## CoPd5 (space group R32)
PET-OMat-S (machine-learned potential) results
remark: without LO-TO splitting
highest Γ-point phonon frequency: 220 1/cm

## triclinic AlPdAg5 (space group P1)
r2SCAN results
cell parameter a: 4.828 Å
lattice constant b: 4.994 Å
cell parameter along the c axis: 5.033 Å
D_calc: 9.649 g cm⁻³
nearest-neighbor distance averaged over all atoms: 2.758 Å
shortest bond length from Pd to its first coordination sphere: 2.691 Å

## MnRh2Ga (space group Fm-3m), spins parallel
N12 results
max. atomic spin moment ms: 3.304 μB

## Al2GeSe (space group I-42d), -2.4% biaxial strain in the (001) plane, other dimensions held
MS1 results
orientationally averaged effective hole mass (harmonic average): 0.509 m_0
energy difference ΔE with respect to the unstrained lattice: 12.66 meV atom⁻¹
half-trace of the in-plane stress tensor (compression negative): -3.683 GPa

## distorted 1T-NbTe2
optB88-vdW results
density of states within about 0.4 eV of the Fermi energy: 0.436 states/eV per atom

## monoclinic SnGe3Se2Te2 (space group Pm), +6.75% shear strain between [010] and [001]
LDA results
remark: doubtful: the gap is so narrow that the bands may be crossed or inverted
calculated band-gap energy: 0.1 eV

## trigonal Mo2TaS5Te (space group P3m1)
rev-vdW-DF2 results
frequency of the lowest Γ-point optical mode (negative values denote imaginary frequencies): 20.76 1/cm

## orthorhombic Ga3AlPBi3 (space group Pmm2)
PET-MAD-S 1.6 (machine-learned potential) results
remark: without LO-TO splitting
highest Γ-point phonon frequency: 346 1/cm

## orthorhombic GaAu2Sb2 (space group Cmc21)
SevenNet-l3i5 (machine-learned potential) results
ΔEf: -0.1 eV/atom

## MoCuO4-III, +2% biaxial strain in the (001) plane
r2SCAN results
net magnetic moment μ: 0.2 μB/atom

## trigonal Ga2Pd4Mg3 (space group P-3m1)
PBEsol results
ΔEf: -0.7 eV/atom

## monoclinic BiCs2SbO4 (space group C2)
r2SCAN results
D_calc: 5.646 g cm⁻³
nearest-neighbor distance averaged over all atoms: 2.266 Å
cell parameter a: 8.232 Å
lattice constant b: 9.677 Å
cell parameter along the c axis: 5.780 Å
cell angle beta (conventional cell): 122.4 deg

## trigonal In5CuAu4 (space group P3m1)
r2SCAN results
ΔEf: -0.1 eV/atom

## monoclinic Sn2HfS4Se2 (space group Cm)
MGGAC results
orientationally averaged effective hole mass (harmonic average): 0.504 m_0

## tetragonal TaZrScO6 (space group P42nm), +0.75% shear strain between [001] and [110]
DD-RSH-CAM results
calculated band-gap energy: 5.8 eV

## Cs2LiCoI6 (space group P-3m1)
PET-OMat-S (machine-learned potential) results
single-crystal elastic constant C44: 0.97 GPa
VRH Poisson's ratio: 0.282

## tetragonal SnCaS2 (space group P4/mmm)
PBEsol results
Debye temperature from elastic constants: 334.8 K

## orthorhombic Pd15Nb2HfSi3 (space group Cmmm), +1.6% uniaxial strain along [010], other dimensions held
HSE06 results
calculated band-gap energy: 0.0 eV

## HfAgZn2 (space group Fm-3m)
PBEsol results
ΔEf: -0.1 eV/atom

## tetragonal Zn4Ag5V (space group P4/mmm)
PBEsol results
mean atomic volume: 15 Å^3/atom

## tetragonal PtIr8 (space group I4/mmm)
GFN1-xTB (tight binding) results
frequency of the lowest Γ-point optical mode (negative values denote imaginary frequencies): 24.81 1/cm

## monoclinic C10H4Cl4N2O2 (space group C2/c), at 1.5 GPa
r2SCAN+D3(BJ) results
cell parameter a: 17.35 Å
lattice constant b: 3.991 Å
cell parameter along the c axis: 17.20 Å
D_calc: 2.023 g cm⁻³
nearest-neighbor distance averaged over all atoms: 1.347 Å
shortest bond length from C to its first coordination sphere: 1.083 Å

## trigonal Nb3ScC2P2 (space group P3m1), +1% uniaxial strain along [1-100]
r2SCAN results
density of states within about 0.2 eV of the Fermi energy: 0.218 states/eV per atom
energy difference ΔE with respect to the unstrained lattice: 1.208 meV atom⁻¹
applied uniaxial stress (σ > 0 for tension): 2.784 GPa

## orthorhombic MoKCsOF5 (space group Imm2), -2% biaxial strain in the (010) plane
SevenNet-l3i5 (machine-learned potential) results
mean atomic volume: 21 Å^3/atom